[r2SCAN] Ag2 Ba1 S4 Sn1 in #23: computed band gap = 0.83 eV; vs experiment: band gap = 1.77 eV (orthorhombic, single crystal)
[HSE06] Al1 Nb1 O6 Pb2 in #25: computed band gap = 2.81 eV
[HSE06@PBE] cubic double perovskite MgSr2TeO6 in Fm-3m: computed band gap = 3.93 eV
[PBEsol] Ag1 Br2 K1 in #164, -0.75% biaxial strain in the (0001) plane: computed band gap = 2.12 eV